| Formula | Symmetry | Functional | Result |
|---|---|---|---|
| RhIrCu4 | P4/mmm | PBEsol | resistivity–mean free path product in the basal plane 5.658 10⁻¹⁶ Ω m²; ρ0λ along c 15.47 10⁻¹⁶ Ω m²; Poisson's ratio (Hill) 0.358; longitudinal sound velocity vl (polycrystalline) 4.935 km s⁻¹; S-wave velocity of the polycrystalline material 2.321 km s⁻¹; ΘD (elastic) 337.1 K |
| hexagonal TaSi | P-6m2, #187 | LDA | resistivity–mean free path product in the basal plane 10.03 10⁻¹⁶ Ω m²; ρ0λ along c 14.76 10⁻¹⁶ Ω m² |